First-principles data

hydroxylated (111) surface of bixbyite-type In<sub>2</sub>O<sub>3</sub> with a bridging OH coverage of 3.4 nm⁻², C atom (in CH3O3S; bonded to 3 H and S) of the adsorbed product of the step OH* + MeSO3H → O3SMe* + H2O, coverage = 0.56/nm2 / r2SCAN+rVV10 (remark: the product may have lower forms) / bond length C-H 1.09 Å / bond length C-S 1.76 Å / height above the adsorbate-free surface's top heavy atom 2.8 Å
clean (111) surface of copper, reaction triazole → C2H3N3* (with its ring open; triazole = 1,2,4-triazole), 10 Pa gas pressure, 0.88 nm² cell / transition-state theory on rev-vdW-DF2//r2SCAN+rVV10 (remark: this method missed its lab check on sticking probabilities; with estimated vibrations) / log10 of the rate constant of the reaction from the adsorbed state in s⁻¹ (250 °C) -3.4
amorphous In-Ga-Zn oxide (In:Ga:Zn = 4:1:1), O atom (neighbours Ga at 2.05 Å (which has 5 O), In at 2.11 Å (5 O), In at 2.24 Å (6 O), In at 2.29 Å (6 O)), defect-free, quenched sample 1, 1 eV broadening, energy scale calibrated to ZnO's measured peak / r2SCAN with half a core hole (remark: not checked against measurements; a learned potential made the glass) / peak cross-section of the O K-edge absorption (1st of 3 peaks) 1.05 Mb / peak cross-section of the O K-edge absorption (2nd of 3 peaks) 1.00 Mb / peak cross-section of the O K-edge absorption (3rd of 3 peaks) 0.95 Mb
amorphous SiO2 with 4.1 OH per nm², surface Si atom (bonded to H and 3 O; 3.5 Å below the adsorbate-free surface's top heavy atom) beside reacted BH3 (split into BH2 (on O) and H (on Si)), coverage 0.69 per nm² / PBEsol ΔSCF on r2SCAN+rVV10 geometries (remark: its lab check passed, but had no case like this; one small patch, and a learned potential made the glass; the surface is metastable, as it has a lower form; other products may be lower) / core-level Si 2p3/2 binding energy (from the vacuum level of the adsorbate-free surface, calibrated to one measured line) 108.16 eV / core-level Si 2p3/2 binding-energy shift (relative to the substrate's own line) -0.43 eV
4H-SiC in P63mc, Mg on Si's site next to a vacancy of C, 4H polytype, charge -1, spin 1/2, on the hexagonal site of C and the quasi-cubic site of Si, about Cs symmetry, nucleus: Si with 3 C at 1.87 to 1.91 Å, 3.2 Å from the atom with the most spin, mean of 2 alike / HSE06 / net spin on the atom (in its Voronoi cell) 0.095 electrons / net s spin on the atom (in its PAW sphere) 0.007 electrons / net p spin on the atom (in its PAW sphere) 0.025 electrons / net d spin on the atom (in its PAW sphere) 0.006 electrons
aq. HO<sub>2</sub>⁻ oxidation of SiH(SiH<sub>3</sub>)F-SiH<sub>3</sub> (Si-Si bond, Si cluster model), stepwise oxidative pathway, 1 M etchant, 3 added explicit waters / B3LYP-D4/C-PCM (remark: this method missed its lab check; rough, as its top isn't a saddle) / Gibbs energy rise at 25 °C (between the two points that set ωB97M-V's barrier) 26.5 kJ/mol
the gas-phase protolysis NbCl5 + HN(CH3)2 → Nb(N(CH3)2)Cl4 + HCl / ωB97M-V//ωB97X-D3(BJ) (remark: this method missed its lab check on transition metals' reaction enthalpies) / reaction enthalpy at 298 K -10.4 kJ/mol / Gibbs energy of reaction at 100 °C and 1 bar -7.3 kJ/mol / Gibbs energy of reaction at 200 °C and 1 bar -6.3 kJ/mol / Gibbs energy of reaction at 300 °C and 1 bar -5.5 kJ/mol / Gibbs energy of reaction at 400 °C and 1 bar -4.7 kJ/mol
zincblende Si<sub>0.5</sub>Ge<sub>0.5</sub> in F-43m, #216, vanadium at an interstitial site, alloy with ordered site occupancies, energetically preferred defect structure taken separately for each charge / HSE06 (remark: not checked against measurements) / isotropic principal value of the elastic dipole (positive if it expands the crystal) (charge +2, Fermi level at the valence band top) 5.8 eV